Calculated properties

crystal & symmetry & system & functional & remark & result \\
\hline
SF6 adsorbed on chlorinated rutile TiO2(110), with 2.6 terminal Cl and 2.6 bridging Cl per nm² & - & coverage 0.87 per nm², intact & rev-vdW-DF2//r2SCAN+rVV10 & not checked against measurements; depends on the slab's thickness & E_ad (negative values indicate attraction to the surface) -0.33 eV \\
methylated amorphous SiO2 as a model for SiOCH, with 2.8 Si–CH3 nm⁻² and 1.4 OH nm⁻² & - & reaction O-H* + MoOF4 → O-MoOF3* + HF, A = 1.45 nm² per cell & rev-vdW-DF2//r2SCAN+rVV10 & not checked against measurements; one patch of a glass that a learned potential made; the slab may have a lower form & energy of the adsorbed products relative to the separated reactants -0.47 eV; ΔE_rxn (separated reactants → separated products) -0.02 eV; gaseous product desorption energy 0.46 eV \\
one O atom on free-standing monolayer h-BN with a single N vacancy & - & the relaxed defect's two sides differ, and one is called the upper, where it lands from above & r2SCAN+rVV10 & - & largest harmonic wavenumber from the guest-only partial Hessian (sheet frozen) 856 cm⁻¹; 2nd highest harmonic wavenumber of the guest with the sheet frozen 697 cm⁻¹; 3rd highest harmonic vibrational frequency of the guest (sheet fixed) 311 cm⁻¹ \\
gaseous SF & - & name: sulfur monofluoride & PBE0-D3(BJ)//ωB97X-D3(BJ) & not checked against measurements & vertical IP 10.25 eV; vertical first electron affinity 1.97 eV; vertical detachment energy of the anion 2.31 eV \\
indium gallium oxide (amorphous, 1 In per 2 Ga) & - & hydroxyl's O at interstitial H (charge -1; with two electrons trapped on metals) & LAK ΔSCF on r2SCAN geometries & a learned potential made the glass; some sites may ionize in a larger cell; most sites include a lasting rearrangement of the glass; most sites are probably less stable than at charge +1 & 1-sigma scatter of the oxygen 1s core-electron binding energy shift (ΔCEBE) across 8 sites 0.48 eV \\
ceria (CeO2) & Fm-3m & interstitial F & r2SCAN with HSE06 band edges & r2SCAN misplaces the host's 4f levels; a lower state may be missing; the guest may have taken a host atom's site; a charge may not be stable; the host's gap may be too narrow; the carriers probably lie mostly on the host's atoms & (3+/+) level relative to the valence band maximum 0.93 eV; (3+/+) level's depth below the conduction band minimum 2.70 eV; (+/−) level relative to the valence band maximum 1.42 eV; (+/−) level's depth below the conduction band minimum 2.21 eV \\
oxygen vacancy in amorphous indium–gallium–zinc oxide (In:Ga:Zn atomic ratio 3:2:1) & - & - & HISS & a learned potential made the glass; not checked against measurements; some of its traps are shallow in r2SCAN, and may ionise in a larger cell & standard deviation of the ε(+2/0) transition level across defect sites 0.31 eV; spread (1σ) of the +2/0 defect transition level over sites, once any downhill hop has occurred in each charge state 0.33 eV; standard deviation over sites of the +2/0 transition level, both charges at one site 0.28 eV \\
4H-SiC & P63mc, hexagonal & Te dopant on a C site (Te_C), 4H, C(k) site, q = +2, defect concentration 1×10²⁰ cm⁻³, T = 300 K, RTA, free-carrier scattering neglected & r2SCAN + T-matrix and Boltzmann transport & this method missed its lab check on dopants that give free carriers; the defect's scattering is probably a little low & upper cutoff frequency for 50% of the cumulative phonon thermal conductivity 2.6 THz; phonon MFP at 50% thermal conductivity accumulation 710 nm \\
gas-phase reaction AlMe2(Me-amd) → AlMe(Me-amd) + Me & - & Me-amd: N,N'-dimethylacetamidinato & a collision-limit estimate on ωB97M-V//PBE0-D3(BJ) & not checked against measurements & upper bound on log10(k∞/s⁻¹) at 200 °C -22.4; upper bound on log10(k∞/s⁻¹) at 300 °C -15.3; upper bound on log10(k∞/s⁻¹) at 400 °C -10.3 \\
hexafluorobutadiene adsorbed on bare β-Ga2O3(010) & - & coverage 0.73 per nm², reacted: split into F (on Ga) and C4F5 (on Ga and O), 1 C-F bond opened & ωB97M-V//r2SCAN+rVV10 & not checked against measurements; the surface is metastable, as it has a lower form; other products may be lower & E_ads for reactive adsorption from the gas phase (negative if exothermic) -3.93 eV \\
TS of the ligand exchange SiCl4(g) + Si2H6(g) → SiHCl3(g) + SiH3SiH2Cl(g) & - & singlet pathway & ωB97X-D3(BJ) & - & magnitude of the imaginary vibrational frequency 256 cm⁻¹; length of the additional Si–Si bond between the two reactants 2.98 Å; bond order from Mayer analysis of the extra Si···Si contact between the two reacting species 0.14; net Hirshfeld charge on the first reactant moiety -0.02 e \\
ZrSiO4 & I41/amd & N on O's site, in its lowest form at each charge & r²SCAN & not checked against measurements & (0/−) level relative to the valence band maximum 1.69 eV; pressure dependence of the (0/-1) level above E_V, d(E_T − E_V)/dP 5 meV/GPa; pressure derivative of the (0/-1) level depth below the conduction-band minimum 23 meV/GPa \\
amorphous In-Ga-Zn oxide (In:Ga:Zn = 1:3:6) & - & O atom (bonded to 1 In and 2 Zn; to 1 In and 3 Zn without the defect; 3.45 Å from the defect) at interstitial H (charge -1; as H on metal; nearest metals Zn at 1.7 Å, In at 1.8 Å, In at 2.7 Å, Zn at 3.3 Å and In at 3.4 Å) & r²SCAN & not checked against measurements; a learned potential made the glass; usually not the lowest form at this charge; without the cell's charged background, about 0.2 eV higher per unit of positive charge; with the core hole its sign may differ & initial-state O 1s binding energy relative to the average for oxygen in the defect-free film -1.10 eV; initial-state O 1s core-level shift (CLS) from the same atom's binding energy in the pristine structure -0.71 eV \\
unimolecular gas-phase decomposition of B(SH)3 to B(SH)2 + SH & - & - & ωB97M-V//ωB97X-D3(BJ) & not checked against measurements & bond dissociation energy at 0 K 4.35 eV \\
HfZrO4 & Pc, monoclinic & Cu dopant on a Hf site (Cu_Hf), polar orthorhombic phase, Hf and Zr in alternate (001) planes, charge -1, spin 1, about C1 symmetry, nucleus: O with 1 Cu at 2.07 Å, 2 Zr at 2.14 to 2.28 Å and 1 Hf at 2.25 Å, 2.07 Å from the atom with the most spin & r2SCAN on HSE06 geometries & in a test radical the isotropic part was over 25% off the all-electron value & ¹⁷O isotropic hyperfine coupling constant -24.8 MHz; anisotropic part b of the ¹⁷O hyperfine interaction (A∥ = a_iso + 2b) -11.0 MHz \\
amorphous Ga-Zn oxide (Ga:Zn = 5:1) & - & O atom (bonded to 3 Ga; 3.52 Å from the defect) at an O vacancy holding two H (charge 0; as two H on metals; the missing O was bonded to 2 Ga and 2 Zn; nearest metals Zn at 1.8 Å, Ga at 2.0 Å, Ga at 2.1 Å, Zn at 2.3 Å and Ga at 3.3 Å) & r²SCAN & such values missed their lab check; a learned potential made the glass; the sign means little, as η is near 1 & ¹⁷O C_Q -4.11 MHz; quadrupole asymmetry parameter η 0.96 \\
gaseous ScMe(OH) & - & name: hydroxo(methyl)scandium & ωB97M-V//ωB97X-D3(BJ) & not checked against measurements & adiabatic electron affinity 0.68 eV \\
NiSi2 & Fm-3m & interstitial O & r2SCAN + defect scattering theory & not checked against measurements; the real crystal may never be dilute in its defects & dilute-limit defect resistivity per at.% 25.4 μΩ cm per at.% \\
w-AlN(0001) capacitor with VO2-terminated SrVO3(001) electrodes under short-circuit boundary conditions & - & ferroelectric thickness 8 cation layers, mismatch strain applied to the cubic perovskite SrVO3, abrupt junctions, one domain & r2SCAN+rVV10 & the same calculation in HSE06 missed its lab check; an electrode reconstructed; sensitive to spin & Φ_n (P pointing away from the interface) 3.44 eV; Schottky barrier for electrons Φ_Bn (P toward the contact) 1.82 eV; Φ_p (P pointing away from the interface) 1.44 eV; Φ_p (P pointing toward the interface) 3.06 eV \\
zincblende GeSi & F-43m, cubic & Fe dopant on a Ge site (Fe_Ge), modeled as ordered, net defect charge -1 e, total spin 1/2 & r²SCAN & rough, as its electronic state depends on the k-points & Fe self-force constant along the softest principal axis 13.4 eV/Å²; on-site force constant of Fe along the intermediate principal axis 13.4 eV/Å²; on-site force constant of Fe along the stiffest direction 16.5 eV/Å² \\
wurtzite AlN & P63mc & H on N's site, neutral, H relaxed off the site, like an interstitial beside a vacancy & HSE & - & H–Al distance for the 2 nearest Al atoms among the neighbors of H and of its initial site 1.64 Å; longitudinal force constant between H and each of the 2 nearest Al atoms neighboring it or its starting site 6.5 eV/Å²; 3rd shortest H–Al distance, counting neighbors of H and of its unrelaxed position 2.12 Å; radial force constant for the 3rd shortest H–Al contact (counting Al atoms neighbouring H or its unrelaxed site) -1.2 eV/Å²; H–N distance for the 2 nearest N atoms among the neighbors of H and of its initial site 2.30 Å; longitudinal force constant between H and each of the 2 nearest N atoms neighboring it or its starting site 3.4 eV/Å² \\
Mo(H2O)(NH)* → Mo(NH)* + H2O* on the Mo/N-terminated β-Mo2N(001) surface & - & - & harmonic transition-state theory on RPBE//rev-vdW-DF2 & the program warned about an electronic state & log10 of the backward rate constant in site⁻¹ s⁻¹ at 300 °C and unit coverages 10.1 \\
wurtzite GaN with Ca on 4.17% of the cation sites and Zr on 4.17% of the cation sites & - & stress-free, one quasi-random Ga44Ca2Zr2N48 cell & r²SCAN & not checked against measurements & cell parameter a 3.228 Å; unit-cell edge c 5.215 Å \\
gas-phase reaction TaF5(C2H4) → TaF5 + C2H4 & - & - & PBE0-D3(BJ) & - & Ta-C bond distance to the departing ligand in the reactant complex 2.863 Å; Σ(Wiberg-Mayer bond orders) to the leaving ligand 0.23; Bader fragment charge of the leaving ligand before dissociation 0.11 e; electronic dissociation energy to unrelaxed fragments 69 kJ mol⁻¹ \\